Simulation summary

1. orthorhombic (Pca2_1) ZrO2(111) ferroelectric capacitor with Ru(0001) electrodes at zero bias, 6 cation planes thick, hcp Ru strained to fit the film, abrupt single-domain model, polarization counted from cubic fluorite, with 1/2 O added and 1/2 H added for each outermost cation at its top interface, polarized away from the top interface, at the interface that the polarization points away from: r2SCAN+rVV10 (remark: not checked against measurements) surface density of contacts between the film's Zr and the electrode's Ru 17.5 per nm², minimum distance between Zr in the film and Ru in the electrode 3.46 Å, mean contact distance between the film's zirconium and the electrode's ruthenium atoms 3.71 Å
2. short-circuited RuAl(110)/Hf0.5Zr0.5O2(001)/RuAl(110) capacitor with a ferroelectric Pca2_1 film, 8 cation planes thick, ordered alloy, CsCl-type RuAl strained to fit the film, abrupt single-domain model, polarization counted from cubic fluorite, with 1/2 F added for each outermost cation at its top interface, polarized toward the top interface, at the interface that the polarization points toward: r2SCAN+rVV10 (remark: not checked against measurements) surface density of contacts between the film's Zr and the electrode's Ru 7.6 per nm², minimum distance between Zr in the film and Ru in the electrode 2.78 Å, mean contact distance between the film's zirconium and the electrode's ruthenium atoms 3.22 Å, surface density of contacts between the film's Hf and the electrode's Ru 7.6 per nm², minimum distance between Hf in the film and Ru in the electrode 2.89 Å, mean contact distance between the film's hafnium and the electrode's ruthenium atoms 3.22 Å